DFT (r2SCAN) predicts that P replacing N (site 2 of 2) in Ti2NbCN2 in Imm2, No. 44 (with 25% phosphorus) has an electronic density of states near the Fermi level (within about 0.4 eV) of 0.332 states/eV per atom. DFT-PBE predicts that a neutral Ti-on-Cu antisite defect in B11 TiCu (supercell of 32 atoms) (remark: doubtful: the result may have an error that comes from the set-up or the analysis) has an average outward breathing displacement of the defect's nearest neighbours of 0.051 Å. DFT (r2SCAN) gives Bi replacing Ta in a sheet of TaSnS4 (1 of 6 replaced) a work function φ of 5.6 eV. DFT (r2SCAN) predicts that a neutral interstitial O atom in ordered Hf0.5Zr0.5MoSi in Pmc21, No. 26 (supercell of 24 atoms) has a displacement d_max of the most displaced host atom of 0.191 Å. DFT-PBEsol gives ordered AlP0.25As0.75 in Pmm2, No. 25 (-2.4% biaxial strain in the (001) plane) a lattice constant a of 3.889 Å, a cell parameter along the b axis of 7.780 Å and a lattice parameter c of 5.747 Å. TPSS gives a neutral C-site vacancy (6-fold site) in rhombohedral Al4C3 in R-3m, No. 166 (-1.5% biaxial (0001) strain, 28-atom supercell, C-rich conditions) (remark: doubtful: it includes the strain energy of another functional's geometry) an E_f of 3.1 eV. DFT-PBEsol gives a neutral Zn-site vacancy (site 4 of 4) in ordered ZnS0.75Se0.25 in P3m1, No. 156 (supercell size: 32 atoms, reference: pure elements) an E_f of 3.2 eV. DFT (LDA) gives Fe2Ni3 in R-3m (remark: doubtful: it includes the strain energy of another functional's geometry) an E_f of 0.1 eV per atom.